First-principles data

At the r2SCAN level, the Cd_Al defect in tetragonal NbRuAl2 (P4/mmm, no. 123) (Cd doping level: 5%) shows a density of states within about 0.4 eV of the Fermi energy of 0.557 states/eV per atom.
At the r2SCAN level, the neutral V_Ge defect (site 1 of 4) in orthorhombic La2FeGe4 (Amm2, no. 38) (35-atom simulation cell) shows a density of states within about 0.4 eV of the Fermi energy of 0.482 states/eV per atom, a spin polarization near EF of -25.42 %, a net spin magnetic moment per cell of 13.47 μB and a maximum spin magnetic moment on a single atom of 2.579 μB.
According to r2SCAN, the Ti_V defect (site 3 of 3) in trigonal VWN2 (P3m1, no. 156) (1/12 substitution) has a density of states within about 0.4 eV of the Fermi energy of 0.402 states/eV per atom.
According to r2SCAN, the neutral V_C defect (site 4 of 6) in trigonal Cr3WMo2C6 (P3m1, no. 156) (48-atom simulation cell) has a density of states within about 0.4 eV of the Fermi energy of 0.346 states/eV per atom.
According to PBEsol, cubic Pd3TlH (Pm-3m, no. 221) has a density of states within about 0.4 eV of the Fermi energy of 0.167 states/eV per atom.
At the HSE06 level, Sr3Rh8B6 (Fmmm) shows a density of states within about 0.4 eV of the Fermi energy of 0.210 states/eV per atom.
At the HSE12s level, the Si_As defect (next to 6 Nb) in hexagonal TaNbCAs (P-6m2, no. 187) (1/8 substitution) shows a density of states within about 0.4 eV of the Fermi energy of 0.270 states/eV per atom.
At the HSE06 level, the W_V defect in tetragonal NbVAl6 (P4/mmm, no. 123) (1/4 substitution) shows a density of states within about 0.4 eV of the Fermi energy of 0.109 states/eV per atom.